## Nb6PtAl (Pm-3)
DFT (r2SCAN) results
remark: the magnetic order is undecided
net moment: 0.10 μB per atom